Calculated properties

TaNb2N3 [P31m] by r2SCAN → volume 13.1 Å³/atom
Mg3PtPd2 [P4/mmm] by r2SCAN+SOC → volume 15.6 Å³/atom
PtTe5 [Cmmm, orthorhombic], at 3 GPa by rVV10 → volume 29.1 Å³/atom
Ag3Pd2 [R-3m, rhombohedral] by HSE06 → volume 16.4 Å³/atom
Hf2Sn [Cmmm] by HSEsol → volume 21.0 Å³/atom
ZrTl2Br6 [C2/m, monoclinic] by HSE06 → volume 35.5 Å³/atom
CuPd2Al [Fm-3m, cubic] by MACE-MPA-0 (machine-learned potential) → volume 14.0 Å³/atom
GaAlLa2 [C2, monoclinic] by HSE06 → volume 29.1 Å³/atom
Ta4ZnPd5 [Cmmm] by PET-OMat-S (machine-learned potential) → volume 16.1 Å³/atom
NiSrCl6 [R-3m, rhombohedral] by LDA → volume 21.0 Å³/atom
Pd3NiNb4Hf4 [I4mm, tetragonal] by r2SCAN → volume 17.8 Å³/atom
Ta2Ge3 [I4/mmm] by r2SCAN → volume 16.3 Å³/atom
Mg4Sc4CoNi [Cmmm] by PBEsol → volume 19.6 Å³/atom
Ag5AuCu2 [I4/mmm] by r2SCAN+SOC → volume 15.9 Å³/atom
SnCuPdZn [I-4m2, tetragonal] by r2SCAN → volume 15.4 Å³/atom
Li3AuCl4 [R3m] by r2SCAN+SOC → volume 21.4 Å³/atom